| crystal | symmetry | case | theory | remark | result | measured |
|---|---|---|---|---|---|---|
| ordered Hf0.5Ti0.5S3 | - | 2D sheet, isotropic in-plane strain of +2% | LDA | - | reciprocal of the direction-averaged inverse hole effective mass 0.483 m_e; ΔE vs. the undeformed cell 7.018 meV per atom; average in-plane stress (tensile positive) 2.701 N/m | - |
| trigonal ordered In0.25Ga0.75Se0.75S0.25 | P3m1, trigonal | P = 6 GPa | LDA | - | reciprocal of the direction-averaged inverse hole effective mass 0.184 m_e | - |
| low cristobalite (SiO2) | - | uniaxial ε_[110] = +2%, ε_⊥ = 0 | PBEsol | - | reciprocal of the direction-averaged inverse hole effective mass 1.691 m_e; ΔE vs. the undeformed cell 0.665 meV per atom; uniaxial normal stress (compression negative) 1.100 GPa | - |
| rhombohedral ordered AlP0.2As0.8 | R3m, rhombohedral | biaxial ε_∥ = -0.5%, (0001) plane | revTPSS | - | reciprocal of the direction-averaged inverse hole effective mass 0.296 m_e; ΔE vs. the undeformed cell 0.604 meV per atom; mean in-plane normal stress in the tension-positive convention -0.845 GPa | - |
| monoclinic Al2GaYN4 | Cm, monoclinic | - | AM05 | - | reciprocal of the direction-averaged inverse hole effective mass 1.737 m_e | - |
| tetragonal TaAlSr2O6 | P4/mmm, tetragonal | - | revPBE | doubtful | reciprocal of the direction-averaged inverse hole effective mass 1.289 m_e | - |
| trigonal AlInScN3 | P3m1, trigonal | - | AM05 | - | reciprocal of the direction-averaged inverse hole effective mass 0.681 m_e | - |
| tetragonal ordered Ba0.5Sr0.5TiO3 | I4mm, tetragonal | under biaxial strain of +2.4% in the (001) plane, other dimensions fixed | GLLB-SC | doubtful | reciprocal of the direction-averaged inverse hole effective mass 1.350 m_e | - |
| tetragonal ordered CsBaCl1.5Br1.5 | P-4m2, tetragonal | - | PBE | doubtful | reciprocal of the direction-averaged inverse hole effective mass 6.668 m_e | - |
| ScBiFe2O6 | R3 | - | PBE | doubtful | reciprocal of the direction-averaged inverse hole effective mass 1.760 m_e | - |
| tetragonal ordered Zr0.75Hf0.25O2 | P4/mmm, tetragonal | - | r²SCAN | doubtful | reciprocal of the direction-averaged inverse hole effective mass 0.718 m_e | - |
| orthorhombic ordered InTe0.75S0.25 | Cmmm, orthorhombic | biaxial ε_∥ = +1.6%, (001) plane | PBE | doubtful: the gap is so narrow that the bands may be inverted | reciprocal of the direction-averaged inverse hole effective mass 0.376 m_e | - |
| ordered W0.5Mo0.5Te2 | - | 2D sheet | PBEsol | - | reciprocal of the direction-averaged inverse hole effective mass 0.539 m_e | - |
| monoclinic NaH4GaO4 | P2/m, monoclinic | - | PBE+D3(BJ) | doubtful | reciprocal of the direction-averaged inverse hole effective mass 1.484 m_e | - |
| SnSiO4 | P-3m1 | - | PBE | - | reciprocal of the direction-averaged inverse hole effective mass 2.156 m_e | - |
| monoclinic Cd3TeO6 | P21/c, monoclinic | - | PBEsol | doubtful | reciprocal of the direction-averaged inverse hole effective mass 1.643 m_e | - |
| cubic TiSrO3 | Pm-3m, cubic | using the SrHfO3 cell parameters | PBEsol | doubtful | reciprocal of the direction-averaged inverse hole effective mass 1.266 m_e | - |
| rhombohedral Ta2AuLiO6 | R3, rhombohedral | - | PBE | doubtful | reciprocal of the direction-averaged inverse hole effective mass 1.464 m_e | - |
| rhombohedral ordered Cd0.2Zn0.8S0.8Se0.2 | R3m, rhombohedral | under biaxial strain of +1.5% in the (0001) plane, other dimensions fixed | PBE | - | reciprocal of the direction-averaged inverse hole effective mass 0.342 m_e | - |
| 21R-SiC | - | uniaxial ε_[0001] = +1.5%, ε_⊥ = 0 | PBE | - | reciprocal of the direction-averaged inverse hole effective mass 0.687 m_e; ΔE vs. the undeformed cell 3.790 meV per atom; uniaxial normal stress (compression negative) 7.718 GPa | unstrained SiC (4H, P63mc): hole mass = 1 m_e (density-of-states) |
| orthorhombic ordered W0.75Mo0.25S2 | Pmm2, orthorhombic | biaxial ε_∥ = +1.6%, (010) plane | GFN1-xTB (tight binding) | - | reciprocal of the direction-averaged inverse hole effective mass 0.785 m_e; ΔE vs. the undeformed cell 5.997 meV per atom; mean in-plane normal stress in the tension-positive convention 3.412 GPa | - |
| orthorhombic Ti2Ba3O7 | Fmm2, orthorhombic | under biaxial strain of +2% in the (001) plane, other dimensions fixed | r2SCAN+rVV10 | doubtful | reciprocal of the direction-averaged inverse hole effective mass 1.512 m_e | - |
| tetragonal SnTiPb2O6 | I4mm, tetragonal | P = 1.5 GPa | PBE | - | reciprocal of the direction-averaged inverse hole effective mass 0.685 m_e | - |
| rhombohedral Cd2Ge2N3Cl3 | R3, rhombohedral | - | r²SCAN | - | reciprocal of the direction-averaged inverse hole effective mass 0.962 m_e | - |
| trigonal TiO2 | P3221, trigonal | under biaxial strain of +1.5% in the (0001) plane, other dimensions fixed | PBEsol | doubtful | reciprocal of the direction-averaged inverse hole effective mass 1.712 m_e | unstrained TiO2 (anatase, I41/amd): hole mass = 0.8 m_e (298 K) |
| monoclinic SnSi5 | P21/m, monoclinic | under biaxial strain of +2% in the (001) plane, other dimensions fixed | LDA | doubtful: the gap is so narrow that the bands may be inverted | reciprocal of the direction-averaged inverse hole effective mass 0.231 m_e | - |
| monoclinic GaCuCl4 | P2/m, monoclinic | - | r2SCAN+D3(BJ) | doubtful | reciprocal of the direction-averaged inverse hole effective mass 5.204 m_e | - |
| BiAsSe2Te | - | sheet, -2% biaxial strain in its plane | PBE | doubtful | reciprocal of the direction-averaged inverse hole effective mass 0.629 m_e | - |
| monoclinic ScInCu2O4 | P2/m, monoclinic | using the Cu2InAlO4 cell parameters | PBE+U | doubtful | reciprocal of the direction-averaged inverse hole effective mass 2.815 m_e | - |
| B3 AlP | - | biaxial ε_∥ = +0.8%, (110) plane | PBE | - | reciprocal of the direction-averaged inverse hole effective mass 0.345 m_e; ΔE vs. the undeformed cell 1.376 meV per atom; mean in-plane normal stress in the tension-positive convention 1.367 GPa | - |
| FeOCl-type ZrNBr | - | using the ZrNI cell parameters | LDA (VWN) | - | reciprocal of the direction-averaged inverse hole effective mass 0.820 m_e | - |
| trigonal HgPbSeTe | P3m1, trigonal | - | PBE+D3(BJ) | - | reciprocal of the direction-averaged inverse hole effective mass 0.559 m_e | - |